Computed values

* bare W(110), reaction Ru(EtCp)2 → C14H17Ru* + H* (by C-H scission; Ru(EtCp)2 = bis(ethylcyclopentadienyl)ruthenium) at a full inhibitor layer of trimethoxy(propyl)silane (bound by Si(nPr)(OMe)3 → SiC5H13O2* + CH2O* + ½ H2; 2.0 per nm²), 1.48 nm² cell: r2SCAN+rVV10 (remark: the inhibitors move aside, over an unknown barrier) Bader net atomic charge of the reacting W at the saddle point 0.28 e, Bader net atomic charge of the reacting C at the saddle point -0.25 e, Bader net atomic charge of the reacting H at the saddle point -0.16 e
* amorphous SiO2 at 4.1 OH per nm² with surface O-WF5* formed via O-H* + WF6 → O-WF5* + HF, reaction WF5* + H2 → WHF4* + HF, 1.45 nm² cell: r2SCAN+rVV10 (remark: one patch of a glass that a learned potential made; the reference surface relaxed to a lower form; the slab has a lower form) Bader net atomic charge of the reacting W at the saddle point 3.29 e, Bader net atomic charge of the reacting F at the saddle point -0.65 e
* bare monoclinic WO3(001), etch step CH3Cl(g) → CH3 (on 1 O) + Cl (on 1 W) (CH3Cl breaking its C-Cl bond), 1.08 nm² cell: r2SCAN+rVV10 QTAIM charge of the reacting W atom in the transition state 3.13 e, QTAIM charge of the reacting O atom in the transition state -1.09 e, QTAIM charge of the reacting C atom in the transition state 0.17 e, QTAIM charge of the reacting Cl atom in the transition state -0.54 e